Ti2CoIr3 [R-3m] was studied in GGA-PBEsol, where its ΔH_f equals -0.43 eV atom⁻¹.
Within PBEsol+D3(BJ), RbLiCdTe2 [I-4m2] (remark: doubtful: it includes the strain energy of another functional's geometry) is found to have a ΔH_f of -0.81 eV atom⁻¹.
ZrHgS2 [R-3m] was studied in r²SCAN, where its ΔH_f equals -1.33 eV atom⁻¹.
CaOBr [C2/m] was studied in LDA, where its ΔH_f equals -2.37 eV atom⁻¹.
Mg6IrRh2 [P-3m1] was studied in BEEF-vdW, where its ΔH_f equals -0.35 eV atom⁻¹.
Within GGA-PBEsol, TaNb2N3 [Amm2] is found to have a ΔH_f of -1.33 eV atom⁻¹.
Within r²SCAN, MnFeAuC [P2/m] is found to have a ΔH_f of 0.03 eV atom⁻¹.
Zr2SSe3 [Pm] was studied in LDA (remark: doubtful: it includes the strain energy of another functional's geometry), where its ΔH_f equals -1.43 eV atom⁻¹.